{"formula": "Ta at the [0001]-tilt Σ7 (21-30) symmetric grain boundary in hcp Ru", "case": "1.64 solute atoms per nm²", "xc": "DFT-r2SCAN", "remark": "this method missed its lab check", "segregation energy at the most stable site, relative to the most stable site in bulk Ru (negative = bound) [eV]": -1.02}
{"formula": "gas-phase reaction Hf(NHEt)(NMe2)3 → Hf(NH2)(NMe2)3 + C2H4", "xc": "CCSD(T)//PBE0-D3(BJ)", "remark": "not checked against measurements", "reaction enthalpy ΔH_r at T = 298 K [kJ/mol]": 63.3}
{"formula": "bare molybdenum(110)", "case": "MoO2Cl2 adsorbed on a full inhibitor layer of N,N-dimethylaniline (bound by PhNMe2 → C8H10N* + ½ H2; 2.0 per nm²), less one molecule per cell,, 1.54 nm² cell", "xc": "r2SCAN+rVV10", "remark": "not checked against measurements", "molecular ΔE_ads (negative for binding) [eV]": -4.74}
{"formula": "amorphous HfO₂ surface at a coverage of 6.7 OH per nm²", "xc": "r2SCAN on r2SCAN+rVV10 geometries", "remark": "one small patch, and a learned potential made the glass", "ε_∞,⊥ (thin-slab center, field along the surface normal)": 4.4}